Simulation summary

When undoped GeO2 (rutile, P42/mnm) is measured, the band gap is 4.68 eV.
Q: What does PBE give for a neutral Vac_O center in tetragonal GeO₂ (calculated in a cell of 24 atoms)?
A: The calculated widest gap near the Fermi level is 1.022 eV and the calculated gap between filled and empty levels is 1.022 eV.

Q: What does HSE06 give for ZnPbSSe (P3m1, #156)?
A: The calculated widest gap near the Fermi level is 0.725 eV and the calculated gap between filled and empty levels is 0.725 eV.